DFT results

1. Rb3AuSe2 (space group R-3c): r²SCAN+rVV10 occupation n_4p per Rb atom 6.0, centroid of the occupied Rb 4p PDOS (E_VBM = 0) -10.75 eV, occupation n_5d per Au atom 9.7, centroid of the occupied Au 5d PDOS (E_VBM = 0) -3.01 eV, occupation n_4p per Se atom 5.1, centroid of the occupied Se 4p PDOS (E_VBM = 0) -1.07 eV
2. Ni4RhPt4 (space group I4/mmm): r²SCAN volume 13.3 Å3/atom
3. AlS9SbY4 (space group Aea2): r²SCAN mean Y Bader volume 14.6 Å3, mean Al Bader volume 5.2 Å3, mean Sb Bader volume 21.8 Å3, mean S Bader volume 27.3 Å3
4. At2Cl2Nb (space group Immm): r²SCAN+rVV10 modulus of the chlorine nuclear quadrupole coupling e²Qq/h 9.27 MHz, highest NQR transition frequency for Cl 4.68 MHz
5. AgCl6Li5 (space group C2/m): r²SCAN volume 17.7 Å3/atom
6. Y2ZrZn6 (space group P6/mmm): r²SCAN mean Y Bader volume 15.9 Å3, mean Zr Bader volume 17.0 Å3, mean Zn Bader volume 20.1 Å3
7. Fe2PSn (space group Pmmn), 119Sn Mössbauer spectroscopy: r²SCAN isomeric shift of Sn referred to CaSnO3 or SnO2 1.96 mm/s, Sn Mössbauer ΔEQ 0.96 mm/s, electric field gradient Vzz at Sn -11.5 ×10²¹ V/m², Sn quadrupolar asymmetry parameter ηQ 0.23
8. PmBiO2Br2 (space group P4mm): r²SCAN+rVV10 mn* parallel to the (001) plane 0.26 m_0, effective mass of electrons along the crystallographic c axis 0.38 m_0
9. Ba2GaMg3 (space group R-3m): r²SCAN plasma energy 3.34 eV, RMS Fermi velocity 4.04 ×10⁵ m/s, resistivity–mean free path product (ρλ) 19.3 ×10⁻¹⁶ Ω m², smallest principal plasma frequency 3.19 eV, maximum plasma frequency 3.63 eV, product of resistivity and electron mean free path along the most favourable axis 16.4 ×10⁻¹⁶ Ω m²
10. ordered SnTe0.25S0.75 (space group Pmn2_1): r²SCAN+rVV10 volume 28.0 Å3/atom
11. As3UY2 (space group I4/mmm): r²SCAN net spin moment 0.45 μB per atom
12. CaZn2Si2O7·H2O (space group Aea2): r²SCAN with spin–orbit coupling valence-band spin-splitting energy 0.00 meV, SOC-induced conduction-band spin splitting 0.00 meV